| crystal | symmetry | system | method | atomic volume [Å^3/atom] |
|---|---|---|---|---|
| monoclinic ordered K0.5Li0.5N3 | C2/m, #12 | - | DFT-r2SCAN | 14.5 |
| trigonal AlBeNi4Si4 | P-3m1, #164 | - | DFT-r2SCAN | 11.9 |
| monoclinic CaSeO3 | P21/c, #14 | - | DFT-r2SCAN | 14.2 |
| VNCl | Pmmn | - | r2SCAN+rVV10 | 15.4 |
| hexagonal VAs | P63/mmc, #194 | - | DFT-r2SCAN | 16.4 |
| hexagonal SnAgBa | P63/mmc, #194 | no spin | DFT-r2SCAN | 33.0 |
| CaTiVO5 | Pmn21 | - | DFT-r2SCAN | 12.6 |
| orthorhombic HgAgSbSeS2 | Cmc21, #36 | - | r2SCAN+rVV10 | 24.8 |